Calculated properties

Formula  Space group  Case  Functional  Remark  Result
bare TiN(100)  -  reaction HfCp(OMe)3 → C8H13HfO3* + H* (by C-H scission, with the H going to the surface's N; HfCp(OMe)3 = (cyclopentadienyl)trimethoxohafnium), 1.16 nm² cell, gas at 10 Pa  transition-state theory on rev-vdW-DF2//r²SCAN+rVV10  this method missed its lab check on sticking probabilities; crowded by its periodic images; the product can fall back, so it assumes a further step that takes 1 s  log10 of the site-normalised net rate (s⁻¹) at 150 °C, parallel reactions not considered -13.8; log10 of the site-normalised net rate (s⁻¹) at 250 °C, parallel reactions not considered -11.3; log10 of the site-normalised net rate (s⁻¹) at 350 °C, parallel reactions not considered -9.7; log10 of the site-normalised net rate (s⁻¹) at 450 °C, parallel reactions not considered -8.6
2H-molybdenum diselenide  P6_3/mmc  Na_i  r²SCAN+rVV10  -  r_min(Na–Se), charge state q = +1 2.65 angstrom
aqueous-phase Ge-O bond scission by HF in the SiGe oxide model cluster Ge(OH)3-OSiH3  -  with 3 extra explicit water molecules and 1 M etchant, via an associative route  ωB97M-V/SMD//B3LYP-D4  this method missed its lab check  electronic energy of the post-reaction complex with respect to the separated reactants -38.6 kJ/mol
reaction CO* → C* + O* on Ir(111) precovered with 3.9 CH per nm²  -  surface cell area 1.03 nm²  harmonic transition-state theory on RPBE//rev-vdW-DF2  -  log10(kf/s⁻¹) at 200 °C -27.2; log10(kf/s⁻¹) at 300 °C -20.4; log10(kf/s⁻¹) at 400 °C -15.6; log10 of the backward rate constant in site⁻¹ s⁻¹ at 300 °C and unit coverages -1.7; log10 of the reactive sticking coefficient at 300 °C, neglecting site blocking by the layer -23.3